Rh2AgZn3 in P4/mmm / GGA-PBEsol / bulk modulus B<sub>0</sub> 162 GPa
Mg3BN3 in P4/mmm / LDA (remark: doubtful: the gap is so narrow that the bands may be inverted) / average electron effective mass 0.26 m_e
ScAgS<sub>2</sub> in C2, monoclinic / PET-OMAD-S (machine-learned potential) / ΔH<sub>f</sub> -1.26 eV/atom
4H-SiC, under biaxial strain of +0.5% in the (10-10) plane / GGA-PBEsol / lowest zone-centre optic mode frequency (negative when imaginary) 187.6 cm⁻¹ / average lattice thermal conductivity at 300 K 384.0 W/(m K) / phonon thermal conductivity κ<sub>ph</sub> in the plane normal to c at 300 K 410.8 W/(m K) / κ<sub>L</sub>,c(300 K) 330.3 W/(m K) / Tr(κ<sub>L</sub>)/3 at 300 K with zero isotopic mass variance 430.8 W/(m K) [observed: SiC (4H, P63mc): thermal conductivity = 4.8 W/(cm K), or 480 W/(m K) (single crystal, 5e+15 carriers per cm³, in the basal plane, 298 K, n-type, steady-state temperature difference); unstrained SiC (4H, P63mc): thermal conductivity = 5 W/(cm K), thermal conductivity = 324 W/(m K) (single crystal, along c, 300 K, semi-insulating)]
In2GaAlO6 in P-6m2 / GGA-PBEsol / direction-averaged n(0) 2.057 / signed birefringence (n<sub>ε</sub> − n<sub>ω</sub>) -0.022
Ag6SbAsO8 in P23 / HSE06 / ΔH<sub>f</sub> -0.60 eV/atom
Y2In2Se5S in Cm / HSE06+D3(BJ) / calculated bandgap 1.38 eV
KNa<sub>2</sub>H<sub>3</sub>F<sub>6</sub> in C2/m, monoclinic / GGA-PBEsol (remark: doubtful) / m<sub>h</sub>* (harmonic average over directions) 5.169 m_e